Formula  Case  Method  Remark  Result
α-cristobalite SiO2(101) with 4.9 single silanols per nm²  etch step (*CH2)2(*O)SiF + HCl(g) → (*CH2)2SiClF + *OH (HCl breaking the Si-O back bond; CH2 in place of two of the site's O neighbours), 1.63 nm² cell  HSE06-D3(BJ)//r2SCAN+rVV10  the saddle covers only a later part of the step; the saddle covers only part of the step  calculated E$_{gap}$ (thin slab, incl. surface states, TS) 5.88 eV
hydrogen-terminated Si(111) surface  reaction Si2H6(g) + H* → Si2H5* + H2(g) (exchange with a surface group; the molecule's Si atom gives one of its own H atoms to the leaving group, and takes the surface's) at a surface Si atom, lateral cell size 1.15 nm²  r2SCAN+rVV10  its k-points omit Γ, so the gap may be too wide  calculated initial band gap E$_{g}$ of the thin slab with its surface states 1.26 eV; calculated energy gap of the thin slab including surface states at the reaction's saddle point 1.26 eV; calculated band gap of the thin slab after the reaction step (surface states included, any gas-phase product removed) 1.26 eV